Simulation summary

r²SCAN+SOC gives PdPtAgGa (I4/mmm) an E_form of -0.44 eV/atom.
r2SCAN gives LiTaS3 (R3c, No. 161) an E_form of -1.17 eV/atom.